Calculations on vacancy-ordered double perovskite Cs2WCl6 in Fm-3m with r2SCAN+U+rVV10 yield a zz component of the Cs electric-field-gradient tensor in its principal axis system of 1.10 ×10²¹ V/m², an EFG asymmetry (Cs) of 0.00, a Cs quadrupolar coupling magnitude of 0.091 MHz, a highest NQR transition frequency for Cs of 0.020 MHz, a zz component of the W electric-field-gradient tensor in its principal axis system of 31.0 ×10²¹ V/m² and an EFG asymmetry (W) of 0.00.
With r2SCAN, we obtain for monoclinic Pt5Sn in C2/m, monoclinic a zz component of the Sn electric-field-gradient tensor in its principal axis system of -3.79 ×10²¹ V/m² and an EFG asymmetry (Sn) of 0.68.
Calculations on tetragonal V2WIr3 in P4/mmm, tetragonal with r2SCAN yield a zz component of the V electric-field-gradient tensor in its principal axis system of 1.38 ×10²¹ V/m², an EFG asymmetry (V) of 0.00, a V quadrupolar coupling magnitude of 1.74 MHz, a highest NQR transition frequency for V of 0.372 MHz, a zz component of the W electric-field-gradient tensor in its principal axis system of 4.08 ×10²¹ V/m² and an EFG asymmetry (W) of 0.00.
Calculations on rhombohedral Sc2Fe3Co in R-3m, rhombohedral with r2SCAN yield a zz component of the Sc electric-field-gradient tensor in its principal axis system of -0.62 ×10²¹ V/m², an EFG asymmetry (Sc) of 0.00, a Sc quadrupolar coupling magnitude of 3.32 MHz, a highest NQR transition frequency for Sc of 0.711 MHz, a zz component of the Fe electric-field-gradient tensor in its principal axis system of -6.32 ×10²¹ V/m² and an EFG asymmetry (Fe) of 0.20.
With r2SCAN+rVV10, we obtain for monoclinic CsAuPSe2S in C2/m, monoclinic a zz component of the Se electric-field-gradient tensor in its principal axis system of 41.5 ×10²¹ V/m², an EFG asymmetry (Se) of 0.98, a zz component of the S electric-field-gradient tensor in its principal axis system of 19.1 ×10²¹ V/m², an EFG asymmetry (S) of 0.12, a S quadrupolar coupling magnitude of 32.0 MHz and a highest NQR transition frequency for S of 16.1 MHz.
With r2SCAN, we obtain for Pd12Ag3Sb in P4/mmm a zz component of the Sb electric-field-gradient tensor in its principal axis system of -3.55 ×10²¹ V/m², an EFG asymmetry (Sb) of 0.00, a Sb quadrupolar coupling magnitude of 46.6 MHz and a highest NQR transition frequency for Sb of 14.0 MHz.
Calculations on Ca5Cu2Sn in I4/mcm with r2SCAN yield a zz component of the Cu electric-field-gradient tensor in its principal axis system of 0.98 ×10²¹ V/m², an EFG asymmetry (Cu) of 0.91, a Cu quadrupolar coupling magnitude of 5.22 MHz, a highest NQR transition frequency for Cu of 2.95 MHz, a zz component of the Sn electric-field-gradient tensor in its principal axis system of 2.99 ×10²¹ V/m² and an EFG asymmetry (Sn) of 0.00.
Calculations on triclinic C18H34B2FeN2 in P-1, triclinic with r2SCAN+rVV10 yield a zz component of the B electric-field-gradient tensor in its principal axis system of 1.96 ×10²¹ V/m², an EFG asymmetry (B) of 0.07, a B quadrupolar coupling magnitude of 1.93 MHz and a highest NQR transition frequency for B of 0.963 MHz.
Calculations on trigonal Y3Bi2S in P-3m1, trigonal with r2SCAN+rVV10 yield a zz component of the Bi electric-field-gradient tensor in its principal axis system of 4.27 ×10²¹ V/m², an EFG asymmetry (Bi) of 0.00, a Bi quadrupolar coupling magnitude of 43.6 MHz, a highest NQR transition frequency for Bi of 7.26 MHz, a zz component of the S electric-field-gradient tensor in its principal axis system of -2.85 ×10²¹ V/m² and an EFG asymmetry (S) of 0.00.
Calculations on monoclinic HgBe2Br6 in C2/c, monoclinic with r2SCAN+rVV10 yield a zz component of the Be electric-field-gradient tensor in its principal axis system of -0.125 ×10²¹ V/m², an EFG asymmetry (Be) of 0.93, a Be quadrupolar coupling magnitude of 0.159 MHz and a highest NQR transition frequency for Be of 0.090 MHz.
Calculations on SrPd4Bi2 in P42/mnm with r2SCAN yield a zz component of the Sr electric-field-gradient tensor in its principal axis system of 1.53 ×10²¹ V/m², an EFG asymmetry (Sr) of 0.91, a Sr quadrupolar coupling magnitude of 11.3 MHz, a highest NQR transition frequency for Sr of 1.74 MHz, a zz component of the Pd electric-field-gradient tensor in its principal axis system of -1.95 ×10²¹ V/m² and an EFG asymmetry (Pd) of 0.31.
Calculations on rhombohedral HgSn2I4 in R-3m, rhombohedral with r2SCAN+rVV10 yield a zz component of the Sn electric-field-gradient tensor in its principal axis system of 0.73 ×10²¹ V/m² and an EFG asymmetry (Sn) of 0.00.
Calculations on trigonal CdTiTeO6 in P-31c, trigonal with r2SCAN yield a zz component of the Cd electric-field-gradient tensor in its principal axis system of -0.58 ×10²¹ V/m², an EFG asymmetry (Cd) of 0.00, a zz component of the Ti electric-field-gradient tensor in its principal axis system of 2.58 ×10²¹ V/m², an EFG asymmetry (Ti) of 0.00, a Ti quadrupolar coupling magnitude of 15.4 MHz and a highest NQR transition frequency for Ti of 3.30 MHz.
With r2SCAN, we obtain for orthorhombic DyPtSi in Pnma, orthorhombic a zz component of the Si electric-field-gradient tensor in its principal axis system of 2.48 ×10²¹ V/m² and an EFG asymmetry (Si) of 0.12.
With r2SCAN+U, we obtain for monoclinic Sr2La6Cu7FeO20 in Pm, monoclinic a zz component of the Fe electric-field-gradient tensor in its principal axis system of -1.76 ×10²¹ V/m² and an EFG asymmetry (Fe) of 0.72.
With r2SCAN, we obtain for cubic Sc6ZrS8 in Fm-3m, cubic a zz component of the Sc electric-field-gradient tensor in its principal axis system of -0.71 ×10²¹ V/m², an EFG asymmetry (Sc) of 0.40, a Sc quadrupolar coupling magnitude of 3.80 MHz, a highest NQR transition frequency for Sc of 0.801 MHz and a zz component of the Zr electric-field-gradient tensor in its principal axis system of 0.00 ×10²¹ V/m².
With r2SCAN, we obtain for monoclinic indium(III) nitrate in Cc, monoclinic a zz component of the In electric-field-gradient tensor in its principal axis system of 3.04 ×10²¹ V/m², an EFG asymmetry (In) of 0.34, an In quadrupolar coupling magnitude of 56.7 MHz and a highest NQR transition frequency for In of 9.36 MHz.
Calculations on orthorhombic TlHg2Br5 in Cmcm, orthorhombic with r2SCAN+rVV10 yield a zz component of the Tl electric-field-gradient tensor in its principal axis system of -11.2 ×10²¹ V/m² and an EFG asymmetry (Tl) of 0.63.
Calculations on Au4In3Ga4 in Immm with r2SCAN yield a zz component of the Ga electric-field-gradient tensor in its principal axis system of -3.56 ×10²¹ V/m², an EFG asymmetry (Ga) of 0.54, a Ga quadrupolar coupling magnitude of 14.7 MHz and a highest NQR transition frequency for Ga of 7.71 MHz.
With r2SCAN, we obtain for rhombohedral Rb3In3SnO8 in R-3m, rhombohedral a zz component of the Rb electric-field-gradient tensor in its principal axis system of -13.4 ×10²¹ V/m², an EFG asymmetry (Rb) of 0.41, a Rb quadrupolar coupling magnitude of 43.2 MHz, a highest NQR transition frequency for Rb of 22.2 MHz, a zz component of the In electric-field-gradient tensor in its principal axis system of 8.65 ×10²¹ V/m² and an EFG asymmetry (In) of 0.14.
Calculations on rhombohedral RbSn2(AsO4)3 in R-3c, rhombohedral with r2SCAN yield a zz component of the Rb electric-field-gradient tensor in its principal axis system of -8.21 ×10²¹ V/m², an EFG asymmetry (Rb) of 0.00, a Rb quadrupolar coupling magnitude of 26.5 MHz, a highest NQR transition frequency for Rb of 13.2 MHz, a zz component of the Sn electric-field-gradient tensor in its principal axis system of -1.35 ×10²¹ V/m² and an EFG asymmetry (Sn) of 0.00.
With r2SCAN+rVV10, we obtain for Ag2CdSnS4 in I-42m a zz component of the Ag electric-field-gradient tensor in its principal axis system of -3.74 ×10²¹ V/m², an EFG asymmetry (Ag) of 0.00, a zz component of the Cd electric-field-gradient tensor in its principal axis system of 4.15 ×10²¹ V/m², an EFG asymmetry (Cd) of 0.00, a zz component of the Sn electric-field-gradient tensor in its principal axis system of 0.40 ×10²¹ V/m² and an EFG asymmetry (Sn) of 0.00.
With r2SCAN+rVV10, we obtain for monoclinic Tl2PtRh2Se6 in C2/m, monoclinic a zz component of the Tl electric-field-gradient tensor in its principal axis system of -12.2 ×10²¹ V/m², an EFG asymmetry (Tl) of 0.13, a zz component of the Rh electric-field-gradient tensor in its principal axis system of 3.53 ×10²¹ V/m² and an EFG asymmetry (Rh) of 0.33.
With r2SCAN, we obtain for orthorhombic La4Ni2Rh in Fdd2, orthorhombic a zz component of the Ni electric-field-gradient tensor in its principal axis system of -7.74 ×10²¹ V/m², an EFG asymmetry (Ni) of 0.10, a Ni quadrupolar coupling magnitude of 30.3 MHz, a highest NQR transition frequency for Ni of 15.2 MHz, a zz component of the Rh electric-field-gradient tensor in its principal axis system of -14.3 ×10²¹ V/m² and an EFG asymmetry (Rh) of 0.14.